With GAM, we obtain for a Vac_Hf (q = 0) center in Hf2Pt2AlSb (#43) (24-atom cell) (remark: doubtful) a net spin magnetic moment per cell of 0.009 Bohr magnetons.
With SCAN+rVV10, we obtain for a Mo_Mn center (site 1 of 2) in MgMn5O8 (#119) (1 in 10) (remark: not the ground state) a net spin magnetic moment per cell of 41 Bohr magnetons and a largest on-site spin moment of 4.464 Bohr magnetons.
Calculations on a neutral Cu interstitial in KB2SbO6 (R-3) (40-atom cell) with r2SCAN (remark: doubtful: the moment doesn't fit the electron count, so bands are partly filled on this k-mesh) yield a net spin magnetic moment per cell of 0.556 Bohr magnetons and a largest on-site spin moment of 0.051 Bohr magnetons.
With r2SCAN, we obtain for Pd substituting for In in In2S3 (R-3c) (1 in 12) a net spin magnetic moment per cell of 0.995 Bohr magnetons and a largest on-site spin moment of 0.437 Bohr magnetons.